Simulation summary

Within DFT (PBE), rhombohedral UHfTa2C4 (R-3m, no. 166) is found to have a net magnetization of 0.00 μB per atom. NbMoCl8 (C2) was studied in r2SCAN+rVV10, where its net magnetization equals 0.00 μB per atom. Within HSEsol, orthorhombic Cs2CuSbBr6 (Amm2, no. 38) is found to have a net magnetization of 0.00 μB per atom. orthorhombic GdB2C (Pmma, no. 51) was studied in DFT (r2SCAN), where its net magnetization equals 0.00 μB per atom. cubic Ba2TbSbO6 (Fm-3m, no. 225) was studied in hybrid DFT (HSE06) (remark: 4f moments left out), where its net magnetization equals 0.00 μB per atom. Within DFT (r2SCAN), monoclinic BaSi3O7 (C2, no. 5) is found to have a net magnetization of 0.00 μB per atom. Within DFT (r2SCAN), orthorhombic LiRe2N4 (Pnnm, no. 58) is found to have a net magnetization of 0.00 μB per atom. Within r2SCAN+rVV10, orthorhombic Ca3GaP3 (Pnma, no. 62) is found to have a net magnetization of 0.00 μB per atom. Within DFT (PBE), monoclinic tin tetrafluoride (C2/c, no. 15) is found to have a net magnetization of 0.00 μB per atom. tetragonal Mn2TlSbTe (I4mm, no. 107) was studied in DFT (r2SCAN), where its net magnetization equals 0.00 μB per atom. monoclinic (CH3OF)(HCl) (P2_1, no. 4) was studied in r2SCAN+D4, where its net magnetization equals 0.00 μB per atom. Within DFT (r2SCAN), monoclinic TlGaSe2 (C2/c) is found to have a net magnetization of 0.00 μB per atom.